According to TPSS, lead germanide (PbGe) in No. 119 has a calculated band gap of 0.00 eV.
At the PET-OMat-S (machine-learned potential) level, Hf2PdPtGeSi in No. 25 shows a shear modulus (Hill average) of 62.41 GPa, a Young's modulus (Hill average) of 164.1 GPa, a Poisson's ratio (Hill average) of 0.314, a longitudinal speed of sound in a polycrystal of 4.575 km/s, a transverse speed of sound in a polycrystal of 2.381 km/s and an elastic Debye temperature of 296.8 K.
At the PBEsol level, tin cadmium zinc oxide (Sn2CdZnO4) in No. 123 shows a volume of 13.8 Å³/atom.
At the MACE-MPA-0 (machine-learned potential) level, cuprite-type disilver oxide shows a lowest optical phonon at the zone centre (negative if imaginary) of 29.05 cm⁻¹.
According to LDA, Sn2Si4C3Ge3 in No. 156 ((0001) in-plane biaxial strain of +1.2%) has a density of states within about 0.4 eV of the Fermi level of 0.184 states/eV per atom.
At the PBE level, TaNb5N6 in P-6m2 (+2.4% biaxial strain in the (0001) plane, other dimensions held) shows a mean distance to the nearest neighbour of 2.243 Å, a shortest distance from Ta to its first shell of neighbours of 2.242 Å and a longest distance from Ta to its first shell of neighbours of 2.242 Å.
At the GFN1-xTB (tight binding) level, gallium monoarsenide (GaAs) in No. 194 shows a shear modulus (Hill average) of 15.96 GPa, a Young's modulus (Hill average) of 44.27 GPa, an energy relative to the zinc blende structure of 256.6 meV/atom, a Poisson's ratio (Hill average) of 0.387, a longitudinal speed of sound in a polycrystal of 3.777 km/s and a transverse speed of sound in a polycrystal of 1.622 km/s. In the lab, GaAs (F-43m) shows a Young's modulus of 119 GPa (single crystal), a Poisson's ratio of 0.24, a longitudinal speed of sound of 5.2 km/s (293 K) and a transverse speed of sound of 3.35 km/s (single crystal, 300 K, piezoelectrically active shear mode). In the lab, GaAs (zincblende, F-43m) shows a shear modulus of 48.8 GPa (isotropic polycrystal average).
At the PET-MAD-S 1.6 (machine-learned potential) level, iridium platinum silicide (IrPtSi2) in No. 11 (under biaxial strain of +1.5% in the (010) plane, other dimensions fixed) shows an energy relative to the unstrained cell of 8.861 meV/atom and a mean in-plane stress, positive in tension of 6.286 GPa.
At the PBE level, In2V2O3S3 in No. 5 (FM) shows a net moment of 0.39 μB/atom.
At the HSE06@PBE level, SnSiO4 in No. 69 (constrained to the GeSiO4 lattice) shows a calculated band gap of 4.37 eV.
According to MACE-MPA-0 (machine-learned potential), Ag2AlBC2 in No. 187 (remark: doubtful: it relaxed to a cell whose proportions differ from the given one's by over 8%) has a volume of 12.9 Å³/atom.
According to MACE-MPA-0 (machine-learned potential), lutetium gallium aluminum oxide (LuGaAl2O6) in No. 146 has an energy of formation of -2.99 eV/atom.